hydroxylated m-ZrO2(-111) at a bridging OH coverage of 4.5 nm⁻², S atom (in SH; bonded to H, and to 2 Zr of the surface; accepting an H bond from O) of reacted H2S (split into SH (on Zr) and H (on O)), 0.75 nm⁻² coverage; r2SCAN on r2SCAN+rVV10 geometries (remark: other products may be lower); ground-state partial charge on S from Bader analysis: -0.59 e; Bader charge of S with the core hole (hole charge included): -0.35 e; Bader electrons gained by the adsorbate upon core-hole creation (overestimates the charge transfer): 0.30
copper (space group Fm-3m), sulfur on the copper sublattice at the γus configuration for (111) slip by 1/6[11-2]; r2SCAN; Bader charge on S at the site closest to the fault plane: -0.75 e; nearest-neighbour distance of S at the site closest to the fault plane: 2.497 Å; sulfur Bader net charge away from the fault (bulk-like site): -0.75 e; dNN(S) far from the fault: 2.557 Å; defect relaxation volume away from the fault, in the bulk-like region: 4.0 Å3
germanium (space group P6_3/mmc), S substituting for Ge at the I3-type (T2) stacking fault on the (0001) plane, net charge 0 e; r2SCAN (VASP); Bader charge on S at the site closest to the fault plane: -0.8 e; distance from S on the site closest to the fault plane to its nearest Ge neighbor: 2.365 Å; off-site shift Δr(S) at the site closest to the fault: 1.08 Å; sulfur Bader net charge away from the fault (bulk-like site): -0.7 e; shortest nearest-neighbour distance d(S–Ge) at a site remote from the fault: 2.543 Å; S off-site displacement (far from the fault plane): 0.01 Å
O(2×2)/Ru(0001) surface with hcp-site O at 1/4 ML coverage, S atom (bonded to 2 C, and to Ru of the surface) of intact adsorbed thiophene, 0.99 nm⁻² coverage; r2SCAN on r2SCAN+rVV10 geometries (remark: partly dissociated, with a bond stretched by over 18%; a bond of the surface opens); ground-state partial charge on S from Bader analysis: -0.06 e; Bader charge of S with the core hole (hole charge included): -0.15 e; Bader electrons gained by the adsorbate upon core-hole creation (overestimates the charge transfer): 0.81
bare monoclinic HfO2(-111), S atom (bonded to H and C, and to Hf of the surface; donating an H bond to O) of intact adsorbed EtSH, coverage 0.76 per nm²; r2SCAN on r2SCAN+rVV10 geometries (remark: at best metastable, as a reacted form is lower); ground-state partial charge on S from Bader analysis: -0.19 e; Bader charge of S with the core hole (hole charge included): -0.15 e; Bader electrons gained by the adsorbate upon core-hole creation (overestimates the charge transfer): 0.24
clean (010)-oriented NiSi surface (Pnma convention, b shorter than a and c), S atom (bonded to 2 H, and to 2 Ni of the surface) of intact adsorbed H2S, 0.89 nm⁻² coverage; r2SCAN on r2SCAN+rVV10 geometries (remark: the thin slab distorts; the surface is metastable, as it has a lower form; at best metastable, as a reacted form is lower; a bond of the surface opens); ground-state partial charge on S from Bader analysis: -0.01 e; Bader charge of S with the core hole (hole charge included): -0.22 e; Bader electrons gained by the adsorbate upon core-hole creation (overestimates the charge transfer): 0.76